Computed values

amorphous InGaZnO4 (cooled at 270 K/ps), O atom (bonded to 3 In and 2 Ga; to 3 In and 1 Ga without the defect; 2.82 Å from the defect) at an O vacancy (charge +2; the missing O was bonded to 3 In and 1 Ga; nearest metals In at 2.2 Å, In at 2.3 Å, Ga at 2.3 Å, In at 2.7 Å and In at 3.4 Å)
functional: HSE06 on r2SCAN geometries
remark: such values missed their lab check; a learned potential made the glass; the structure isn't a minimum in HSE06
quadrupole coupling C_Q of ¹⁷O: 3.16 MHz